formula  space group  system  theory  remark  result  experiment
tantalum disulphide  -  2D sheet, ε_biax = -1% in plane  GGA-PBE  -  work function φ 5.90 eV  -
Mo₂S₂SeTe  P3m1  -  GGA-PBE  doubtful: it includes the strain energy of another functional's geometry  E_f -0.61 eV/atom  -
Ba₇CaO₂₄Zr₈  Pm3̄m  -  GGA-PBE  -  E_f -3.28 eV/atom  -
Sc2O3  R-3c  -  HSE  -  computed VBM–CBM gap 5.99 eV  Sc2O3 (Ia-3): band gap = 6.0 eV (approximate)